Computed values

Calculations on Ga2 Ir4 Mg1 Zn1(001) (P4/mmm) (terminated by a half-occupied layer of MgGa, with 2 Ir beneath) with DFT (r2SCAN) yield a displacement of surface magnesium atoms away from the middle of the slab of -0.09 angstrom and a displacement of surface gallium atoms away from the middle of the slab of -0.36 angstrom.
Calculations on neutral V(Al) in aluminum diboride (AlB₂) (P6/mmm) (aluminum-rich environment) with DFT (r2SCAN) yield a formation energy E_f of -0.74 eV.
Calculations on B vacancy in Ag2InBSe4 (I-4) with r²SCAN with HSE06 band edges (remark: further charges may be stable) yield an E(+/0) - E_VBM of 0.12 eV and an E_CBM - E(+/0) of 1.39 eV.
Calculations on C on O's site in delafossite CuAlO2 (R-3m) with r²SCAN with HSE06 band edges yield an E(0/-) - E_VBM of 1.84 eV, an E_CBM - E(0/-) of 1.64 eV, an E(-/2-) - E_VBM of 2.64 eV and an E_CBM - E(-/2-) of 0.85 eV.